Sn2Zn2Ca (space group C2/m, No. 12)
functional: r²SCAN
atomic volume: 23 Å^3/atom

Ta2Nb5Al (space group I4/mmm)
functional: r²SCAN
atomic volume: 18 Å^3/atom